Computed values

product complex (PC) of Si(CH$_3$)$_3$(OCH$_3$)(g) + Si(O)(OSiH$_3$)$_3$(g) → Si(CH$_3$)$_3$(OCH$_2$)(g) + Si(OH)(OSiH$_3$)$_3$(g), doublet; second reactant: a molecular model of a non-bridging oxygen, which is an Si-O radical; surface modeled: silica; ωB97X-D3(BJ); ΔS(298 K, 1 bar) relative to separated reactants: -209.7 J/(mol K); sum of Hirshfeld atomic charges Σq over the fragment from reactant 1: 0.27 e; N$_α$ − N$_β$ on the first reactant fragment: 0.96
amorphous InGaZnO$_4$ with a low mass density of 4.75 g cm⁻³, O atom (bonded to 2 In and 1 Ga; 3.90 Å from the defect) at interstitial H (charge +1; as a hydroxyl; nearest metals Ga at 2.4 Å, In at 2.7 Å, Ga at 3.3 Å, Zn at 3.5 Å and Ga at 3.7 Å); DFT-r2SCAN (remark: not checked against measurements; a learned potential made the glass; without the cell's charged background, about 0.2 eV higher per unit of positive charge; with the core hole its sign may differ); O 1s binding energy shift in the initial-state approximation, relative to the O mean in the pristine film: -0.06 eV; initial-state chemical shift of the O 1s XPS binding energy from the same atom's defect-free value: 0.32 eV
Ge in place of Al at the 180° domain wall on (11-20) in wurtzite AlN, the armchair inversion boundary, charge +1, one defect per 107 Å² of wall; PBEsol on r2SCAN+rVV10 geometries (remark: not checked against measurements; uncorrected for its images' field, which can attract the wall); E$_b$ to the domain wall (positive if attractive): -0.009 eV; absolute domain-to-domain energy difference of the defect: 0.000 eV
gaseous Zr(NH2)⁺, triplet, cation of: amidozirconium; ωB97M-V//ωB97X-D3(BJ) (remark: the singlet is spin-contaminated, so the true gap is probably about twice this); singlet energy relative to the triplet (without ZPE): 0.21 eV
amorphous MoO$_3$ slab with a surface OH density of 4.1 per nm², modeling the native oxide on molybdenum, reaction O-H* + Ru(acac)3 → O-Ru(acac)2* + Hacac (Ru(acac)3 = tris(acetylacetonato)ruthenium), 1.46 nm² supercell; r2SCAN+rVV10 (remark: this method missed its lab check on barriers; from a constrained structure, not a true saddle; one patch of a glass that a learned potential made); apparent barrier (transition state vs. separated reactants): -0.76 eV
acetic acid adsorbed on Si(100)-(2×1), with one NH2 and one H on each dimer, and every NH2 on the same side of the row, not dissociated, surface concentration 0.85E14 cm-2; r2SCAN+rVV10 (remark: at best metastable, as a reacted form is lower in r2SCAN+rVV10); closest H···N hydrogen-bonding contact, adsorbate O-H as donor: 1.67 Å; largest O-H bond length change upon adsorption: 0.051 Å; largest C-O bond length change upon adsorption: -0.030 Å; largest C-H bond length change upon adsorption: 0.008 Å
β-Si$_3$N$_4$(0001) with 6.0 NH$_2$ and 6.0 NH per nm², after replacing 4.0 NH$_2$ per nm² by Cl, reaction NH2(surface) + 1/2 Cl2(g) → Cl(surface) + 1/2 N2(g) + H2(g), 1.50 nm² surface cell; RPBE//r2SCAN+rVV10 (remark: not checked against measurements); average ΔE of reaction over the coverage range from zero to the present coverage: -0.54 eV
biaxially strained H-covered Si(001)-(2×1), ε = −3.0%, reaction C (second layer) + Si (top layer) → C (top layer) + Si (second layer) (direct exchange between the top two layers; the two bonded atoms swap places directly, with no adatom or vacancy to help), 2.22 nm² surface cell; rev-vdW-DF2//r2SCAN+rVV10 (remark: not checked against measurements); energy change of the reaction: -0.14 eV
clean Rh(111) surface, surface Rh atom (bonded to 9 Rh, and to F of the adsorbate; 0.1 Å above the adsorbate-free surface's top heavy atom; one of 3 alike) beside intact adsorbed WF6, adsorbate coverage of 1.01 per nm²; PBEsol ΔSCF on r2SCAN+rVV10 geometries (remark: its lab check passed, but had no case like this); Rh 3d5/2 core-electron binding energy (CEBE) from E$_F$ on a scale anchored to one measured line: 306.97 eV; Rh 3d5/2 binding energy shift relative to the substrate peak: -0.25 eV
anatase TiO2 with 1 Al for Ti and 1 V for Ti in 16 formula units, lowest arrangement found, stress-free, space group P1, the ideal anatase cell's axes a ≤ b; PBEsol on r2SCAN+rVV10 geometries (remark: not checked against measurements); average a-axis dynamical effective charge of aluminum: 3.64 e; mean Al BEC along b: 3.53 e; average c-axis Born charge of aluminum: 3.69 e; average a-axis dynamical effective charge of oxygen: -3.15 e; mean O BEC along b: -3.11 e; average c-axis Born charge of oxygen: -2.79 e
the reaction CH3C(CH2)CH2* → tmm* + H* on Ru(0001), tmm: trimethylenemethane; optB88-vdW//rev-vdW-DF2 (remark: the same calculation in rev-vdW-DF2 missed its lab check); activation energy (E$_a$) relative to the adsorbed reactant state: 0.30 eV
oxygen vacancy (V_O) in amorphous indium gallium zinc oxide with In:Ga:Zn = 3:1:1, average over 3 sites, each O site surrounded by 3 In + 1 Ga; DFT-HSE06 (remark: a learned potential made the glass; not checked against measurements; the RPA puts such levels lower in energy; leaves out sites that trap nothing; some of its traps are shallow in r2SCAN, and may ionise in a larger cell); +2/0 thermodynamic charge-state transition level below the conduction band minimum, one site for both charges: -0.06 eV
solid Ir(C5H7O3)3 (C5H7O3 has SMILES COC(=O)C=C(C)[O-]), molecular solid in P-1, primitive cell of 2 formula units, assumed to pack like the corresponding aluminum compound; r2SCAN-D4//rev-vdW-DF2 (remark: the same calculation in rev-vdW-DF2 missed its lab check on differences between like compounds); E$_{sub}$ (no ZPE or thermal corrections): 131.4 kJ/mol; sublimation enthalpy at 298 K, estimated as the static lattice energy magnitude minus 2RT: 126.4 kJ/mol; D4 term of the sublimation energy excluding zero-point and thermal effects: 81.9 kJ/mol
a free-standing (010) film of 4 cation layers cut from polar orthorhombic (Pca21) ZrO2, polar axis c, bare; r2SCAN+rVV10 (remark: not checked against measurements); polar displacement ratio u$_{mid}$/u$_{bulk}$ (mid-film component along u$_{bulk}$): 115 %; size of the in-plane polar shift between the cation and anion sublattices in the middle of the film: 0.332 Å; mid-film cation–anion polar displacement (out-of-plane magnitude): 0.000 Å
SiO$_2$(101) (α-cristobalite, single SiOH: 4.9 nm⁻²), I atom (bonded to Hf; one of 4 alike) of intact adsorbed HfI4, adsorbate coverage of 0.61 per nm²; PBEsol ΔSCF on r2SCAN+rVV10 geometries (remark: not checked against measurements); I 3d5/2 core-level shift (CLS) from the line of I bound to Hf in gas-phase HfI$_4$: -1.07 eV
reactant complex of the gas-phase reaction Al(CH3CH(CH3)O)(CH3)2 + SiCl(OSiH3)3 → Al(CH3)2Cl + Si(OSiH3)3(OCH(CH3)2), singlet; second reactant: a molecular model of a chloride; surface modeled: silica; ωB97X-D3(BJ); Al-O bond length (bond that breaks during the reaction): 1.84 Å; Mayer bond order of the reaction's scissile Al–O bond: 0.63; Si-Cl bond length (bond that breaks during the reaction): 2.09 Å; Mayer bond order of the reaction's scissile Si–Cl bond: 1.06; Al–Cl distance (bond formed in the reaction): 4.05 Å; MBO of the Al–Cl bond that forms in the reaction: 0.00
amorphous mixed oxide of indium, gallium and zinc in the atomic proportions 1:1:4, Ga atom (bonded to 4 O; 3.69 Å from the defect) at an O vacancy holding one H (charge -1; as H on metal; the missing O was bonded to 1 In, 1 Ga and 1 Zn; nearest metals Ga at 2.0 Å, In at 2.1 Å, Zn at 2.4 Å, In at 3.2 Å and Zn at 3.5 Å); LAK on r2SCAN geometries (remark: such values missed their lab check; a learned potential made the glass; it may ionize in a larger cell; metals trap two of the electrons, and in HSE06 such forms are almost never as stable as charge +1); NQCC C_Q for Ga-71: 11.1 MHz
cubic diamond (carbon), single vacancy complexed with a substitutional O impurity, charge -1, spin 3/2, about Cs symmetry, nucleus: C with 3 C at 1.48 Å, with the most spin; PBEsol on HSE06 geometries (remark: the ground state is unsure); ¹³C isotropic hyperfine parameter a$_{iso}$: 45.0 MHz; dipolar part of the ¹³C hyperfine interaction, (A∥ − A$_{iso}$)/2: 23.0 MHz; Voronoi atomic spin population ρ: 0.581 electrons
formation of Ge(OH)$_3$(OOH) and GeH$_3$(OH) from H$_2$O$_2$ and Ge(OH)$_3$(OGeH$_3$) in aqueous solution, purely implicit solvation in pure water, undissociated molecules at 1 M; ωB97M-V/C-PCM//B3LYP-D4 (remark: checked against only a few measurements); ΔG at 25 °C: 20.9 kJ/mol
intermediate in the aqueous cleavage of the Ge-Ge bond of Ge(GeH3)(OH)2-GeH3 (a cluster model of germanium) by F⁻, 3 further explicit waters, etchant at 1 mol/L, direct path with no adduct; at this point: with the bond broken and a new group on the center; B3LYP-D4/C-PCM; Ge(central)–Ge(leaving) bond length: 4.206 Å; interatomic distance between Ge and F in the new bond: 1.794 Å; angle subtended at the central atom by the added group and the leaving group: 128 °
polar orthorhombic (Pca21) HfO$_2$ with Dy on 18.8% of the cation sites and compensating vacancies on 4.69% of the O sites, 0 GPa, Hf$_{26}$Dy$_6$O$_{61}$ quasirandom supercell, single configuration; DFT-PBEsol (remark: the polar phase is strongly distorted); direction-averaged clamped-strain static permittivity: 26.9; static relative permittivity ε$_r$ along the long axis a at constant strain: 22.3; ε$_{22}$(0), electronic plus ionic, at fixed strain: 25.6; static relative permittivity ε$_r$ along the polar c-axis at constant strain: 32.8
wurtzite Zn0.67Mg0.33O with 4.17% uncompensated vacancies on the oxygen sublattice, zero stress, one Zn32Mg16O46 special quasirandom structure (SQS); DFT (LDA) (remark: not checked against measurements); piezoelectrically stiffened longitudinal sound velocity along the c axis: 6.50 km/s
a-Al$_2$O$_3$ slab with 7.2 surface OH per nm², reaction Ru(chd)(CO)3 → Ru(chd)(CO)2* + CO (Ru(chd)(CO)3 = tricarbonyl(1,3-cyclohexadiene)ruthenium), 1.11 nm² supercell; optB88-vdW//r2SCAN+rVV10 (remark: not checked against measurements; one patch of a glass that a learned potential made; other bonds change too; the slab has a lower form); ΔE$_{rxn}$ (separated reactants → adsorbed products): -0.12 eV; ΔE, separated reactants → separated products: 0.18 eV; desorption energy of the gaseous by-product: 0.30 eV
gaseous [Mo(OH)4]2; ωB97M-V//PBE0-D3(BJ) (remark: a ground state's spin is unsure); energy of the broken-symmetry singlet relative to the quintet: 0.0 kJ/mol
zirconium boride (ZrB$_2$) in P6/mmm, No. 191, AlB$_2$ prototype, fully relaxed shear in the (11-22)[-1-123] slip system; DFT-r2SCAN; relative volume change at 21% shear strain: 3.0 %; relative volume change at 24.5% shear strain: 3.9 %; relative volume change at 28% shear strain: 4.9 %; relative volume change at 31.5% shear strain: 6.0 %; relative volume change at 35% shear strain: 7.3 %; relative volume change at 38.5% shear strain: 8.7 %
wz-GaN:Ca,Hf with 8.33% Ca and 8.33% Hf as percentages of all cation sites, (0001) film, +2% biaxial strain, one Ga$_{40}$Ca$_4$Hf$_4$N$_{48}$ SQS; DFT-PBEsol (remark: the same calculation in r2SCAN+rVV10 missed its lab check); ordinary component of the high-frequency dielectric tensor, E ⊥ c: 6.31; out-of-plane optical dielectric constant (parallel to c): 6.45
reaction Cu(cod)* + O* → Cu(cyclo[CH2CH2CHCHCH2CHCHCH])* + OH* on Cu(111), cod: 1,5-cyclooctadiene; harmonic transition-state theory on optB88-vdW//rev-vdW-DF2 (remark: the same calculation in rev-vdW-DF2 missed its lab check on barriers; a lower minimum lies just before the saddle); log10 of the forward rate constant in s⁻¹ at 200 °C, per site at unit coverages: 7.0; log10 of the forward rate constant in s⁻¹ at 300 °C, per site at unit coverages: 8.0; log10 of the forward rate constant in s⁻¹ at 400 °C, per site at unit coverages: 8.7
gaseous TiEtCl2⁻, triplet, rearranged, anion of: dichloro(ethyl)titanium; r2SCAN-D4//ωB97X-D3(BJ) (remark: the singlet is spin-contaminated, so the true gap is probably about twice this); singlet energy relative to the triplet (without ZPE): 0.21 eV
gaseous TiEtCl, name: chloro(ethyl)titanium; B2GP-PLYP-D3(BJ)//ωB97X-D3(BJ) (remark: not checked against measurements); first adiabatic ionization energy: 6.80 eV
pseudomorphic In$_{0.5}$Al$_{0.5}$As/In$_{0.5}$Ga$_{0.5}$As(001), As atom (bonded to 2 Al at 2.48 Å and 2 In at 2.62 Å; 8.1 Å into the In0.5Al0.5As from the interface) in a stack; HSE06 ΔSCF (remark: atoms' shifts narrowly missed their lab check; one small model of the interface; the alloy is an ordered stand-in; includes this model's interface dipole); As 3d BE shift (reference: mean peak position inside the In$_{0.5}$Ga$_{0.5}$As): -0.04 eV
hafnium(IV) oxide (HfO$_2$) in Pca2$_1$, No. 29, H interstitial defect, most stable configuration of each charge state; DD-r2SCAN (remark: not checked against measurements); relaxation volume ΔV$_{rel}$ of the -1 charge state, Fermi energy at the valence band edge: 3.3 Å³; relaxation volume of the defect with charge -1, electron chemical potential at the CBM: 1.5 Å³; strain derivative of the defect formation energy, dE_f/dε, for biaxial tension in the (001) plane, q = -1, E$_F$ at the VBM: -28 meV/%; first derivative of the defect formation energy with respect to tensile strain, [100] uniaxial stress, q = -1, Fermi level pinned at the top of the valence band: 38 meV/%
molybdenum (Mo) in Im-3m, No. 229, cleavage along the (310) plane, cut across the 1.00 Å interlayer gap; DFT-r2SCAN (remark: r2SCAN probably overstates the clean faces' magnetism); unrelaxed separation energy at an opening displacement of 1.4 Å: 4.597 J/m2; unrelaxed separation energy at an opening displacement of 1.9 Å: 5.705 J/m2; unrelaxed separation energy at an opening displacement of 2.6 Å: 6.609 J/m2; unrelaxed separation energy at an opening displacement of 3.6 Å: 7.157 J/m2; rigid separation energy in the large-separation limit: 7.414 J/m2